{"compound": "ordered Sn0.5Si0.5O2", "space_group": "I-4", "system": "cell parameters taken from GeSiO4", "method": "DFT-r2SCAN", "remark": "doubtful", "harmonic mean of the directional hole effective masses [mₑ]": 3.115}
{"compound": "Se4SnZr", "space_group": "P-3m1", "system": "biaxially strained by -2.4% in the (0001) plane", "method": "MACE-MPA-0+D3(BJ) (machine-learned potential)", "E(ε) − E(0) [meV atom⁻¹]": 11.77, "average in-plane normal stress (+ tensile, − compressive) [GPa]": -3.299}
{"compound": "FeB-type CuY", "method": "DFT-PBEsol", "DOS near E_F (about ±0.2 eV) [states/eV per atom]": 0.686}
{"compound": "ordered Ge0.5Si0.5O2", "space_group": "Cmmm", "system": "biaxially strained by +0.8% in the (001) plane", "method": "DFT-r2SCAN", "E(ε) − E(0) [meV atom⁻¹]": 1.327, "average in-plane normal stress (+ tensile, − compressive) [GPa]": 3.857}
{"compound": "Au4CdK2S4", "space_group": "Ibam", "system": "biaxially strained by +0.5% in the (010) plane", "method": "DFT-PBE", "remark": "doubtful", "average electron effective mass [mₑ]": 0.50}
{"compound": "Cs2MnS2", "space_group": "Ibam", "system": "+1% uniaxial strain along [001]", "method": "DFT-PBE", "maximum spin magnetic moment on a single atom [Bohr magnetons]": 4.091, "E(ε) − E(0) [meV atom⁻¹]": 0.408, "uniaxial stress (+ tensile, − compressive) [GPa]": 0.380}
{"compound": "Fe3AlH", "space_group": "Pm-3m", "system": "no spin", "method": "SCAN", "remark": "doubtful: it includes the strain energy of another functional's geometry", "energy relative to the ferromagnetically initialized state [meV per Fe atom]": 720.9}
{"compound": "Ce2HfO6", "space_group": "I4/mmm", "method": "DFT-PBEsol", "ΔE relative to P-3m1 [meV atom⁻¹]": 16.97}
{"compound": "GaSe", "system": "sheet", "method": "HSE06@PBE", "calculated bandgap energy [eV]": 2.96}
{"compound": "W3MoS2Se6", "space_group": "P3m1", "system": "+1.2% uniaxial strain along [11-20]", "method": "GFN1-xTB (tight binding)", "harmonic mean of the directional hole effective masses [mₑ]": 0.756, "E(ε) − E(0) [meV atom⁻¹]": 1.356, "uniaxial stress (+ tensile, − compressive) [GPa]": 1.931}
{"compound": "ordered Si0.5Ge0.5", "space_group": "P-6m2", "method": "DFT-PBEsol", "calculated E_g (direct) [eV]": 0.439}
{"compound": "AgW", "space_group": "Cmmm", "method": "SCAN", "remark": "doubtful", "DOS near E_F (about ±0.2 eV) [states/eV per atom]": 0.594, "mean Fermi velocity ⟨v_F⟩ [10⁵ m/s]": 6.214}